First-principles data

Q: What does HISS give for a Si vacancy with added 2 H near the interface of SiO2 on Si0.75Ge0.25(001) strained to Si (0.9 Å from interface 1 on the Si0.75Ge0.25 side) (remark: one site in one model; the defect moves or rebonds away from this site; includes a wider rearrangement of the stack; not checked against measurements)?
A: The energy change upon passivation, with atoms supplied by or released as H2 molecules and the Fermi energy at the center of the Si0.75Ge0.25 bandgap (negative when exothermic) is -1.60 eV.